## Ti5V2MnC8 [I4/mmm]
r²SCAN results
remark: the magnetic order is undecided
net magnetization: 0.1 μB per atom

## magnesium telluride [P42/mnm]
r2SCAN+rVV10 results
net magnetization: 0.0 μB per atom